Computed values

HISS gives Si on C's site near the interface of SiO2 on 4H-SiC(1-100) (0.2 Å into the amorphous SiO2 from interface 1, at a site bonded to 1 O + 3 Si) (remark: one site in one model; includes a wider rearrangement of the stack; the same calculation in HSE06 missed its lab check) an effective correlation energy U (charge +1) of 0.65 eV.
HSE06 (relaxed in HSE06) gives N on O's site in amorphous InGaZnO4 of low density (5.53 g/cm³) (at an O site originally bonded to Ga at 1.88 Å, Zn at 1.99 Å, Ga at 2.02 Å, In at 2.31 Å) (remark: a learned potential made the glass; not checked against measurements, and a related check on crystals missed; one site in one model) an effective correlation energy U of -1.15 eV.